Computed values

When Li3MnScO5 (space group C2/m) is calculated with r²SCAN, the maximum atomic magnetic moment μ_max is 2.52 Bohr magnetons, the saturation magnetization is 0.00 T and the energy by which FM order is favored over the best competing order is -1 meV per magnetic atom. We ran r2SCAN with spin-orbit coupling on GaAlP2 (space group I-42d) and found that its spin-orbit split-off energy Δ_SO (r2SCAN) is 0.068 eV, its r²SCAN spin-splitting energy ΔE at the VBM is 0.000 meV, its valence-band-edge Rashba constant calculated with r²SCAN is 0.00 eV Å, its r2SCAN spin splitting at the conduction band minimum is 0.000 meV and its Rashba parameter at the conduction band minimum (r2SCAN) is 0.04 eV Å. When Rb2Sc2SnSe5 (space group P21/m) (compare: mixture) is calculated with LDA, the LDA equilibrium volume is 28.94 A^3/atom and the LDA formation energy is -1.364 eV/atom. We ran r²SCAN on Na2AgBi (space group Cmcm) and found that its mass density is 5.50 g/cm^3, its energy relative to the most stable decomposition products is -13 meV/atom and its atomization energy per atom is 2.19 eV/atom. We ran GGA-PBE on Co3InC (space group Pm-3m) and found that its maximum atomic magnetic moment μ_max is 0.31 Bohr magnetons, its saturation magnetization is 0.00 T, its unsigned degree of spin polarisation at E_F is 0.0 % and its energy by which FM order is favored over the best competing order is -3 meV per magnetic atom. When NiAs-type ferrous sulfide is calculated with r²SCAN, the magnetic moment per atom is 0.00 μB per atom. When Ag2ZnHfTe4 (space group P-42m) is calculated with HSE06 under pressure (with r2SCAN's cells and pressures), the dE_g/d(ln V) (HSE06) is 1.26 eV and the volume deformation potential a_V of the smallest direct HSE06 gap is 0.40 eV. We ran r²SCAN on GdTa2Ge2 (space group I4/mmm) and found that its magnetic moment per atom is 1.43 μB per atom.